Q: What does r2SCAN+rVV10 give for the reaction BCl3 → BCl2* + Cl* (dissociative adsorption) on bare wurtzite ZnO(10-10) (slab area 1.34 nm² per cell)?
A: The saddle-point distance R(B···O) of the bond formed in the reaction is 1.38 Å, the saddle-point distance R(Cl···Zn) of the bond formed in the reaction is 2.31 Å and the saddle-point distance R(B···Cl) of the bond broken in the reaction is 2.27 Å.